Calculated properties

Task: estimate the DFT-r2SCAN result for FeNi6Pt12 in R-3.
Answer: average atomic basin volume of iron from Bader analysis 9.4 Å^3, average atomic basin volume of nickel from Bader analysis 10.2 Å^3 and average atomic basin volume of platinum from Bader analysis 16.2 Å^3

Task: estimate the DFT-r2SCAN result for RbLiMgS2 in I-4m2.
Answer: shear modulus 16.6 GPa, modulus of elasticity 41.7 GPa, transverse contraction ratio 0.25, density ρ 2.57 g/cm3, incompressibility K 27.9 GPa and Ranganathan–Ostoja-Starzewski anisotropy index 1.4

Task: estimate the DFT-r2SCAN result for CaTi2Pt2 in I4/mmm.
Answer: average atomic basin volume of calcium from Bader analysis 14.2 Å^3, average atomic basin volume of titanium from Bader analysis 11.4 Å^3 and average atomic basin volume of platinum from Bader analysis 31.8 Å^3

Q: What does r2SCAN+rVV10 give for Y2RhTe in R3m?
A: The yttrium 4d occupation number per atom is 1.9, the centre of gravity of the occupied Y 4d states with respect to the Fermi energy is -2.48 eV, the rhodium 4d occupation number per atom is 8.5, the centre of gravity of the occupied Rh 4d states with respect to the Fermi energy is -2.29 eV, the tellurium 5s occupation number per atom is 1.7 and the centre of gravity of the occupied Te 5s states with respect to the Fermi energy is -11.72 eV.

Q: What does DFT-r2SCAN give for hexagonal close-packed Ni?
A: The stiffness matrix element C11 is 389 GPa, the stiffness matrix element C12 is 154 GPa, the stiffness matrix element C13 is 116 GPa, the stiffness matrix element C33 is 384 GPa and the stiffness matrix element C44 is 57.3 GPa.

Task: estimate the DFT-HSE06 result for Li3MnAl2O6 in P-1.
Answer: theoretical band gap 3.62 eV

Task: estimate the DFT-r2SCAN result for Ca2AuSi3 in Fmmm.
Answer: D(EF) 0.12 per eV per atom

Q: What does r2SCAN+rVV10 give for C13H14Cl2N4OZn in P2/c?
A: The stiffness matrix element C11 is 20.0 GPa, the stiffness matrix element C12 is 7.6 GPa, the stiffness matrix element C13 is 14.0 GPa, the stiffness matrix element C22 is 26.5 GPa, the stiffness matrix element C23 is 10.0 GPa and the stiffness matrix element C33 is 23.2 GPa.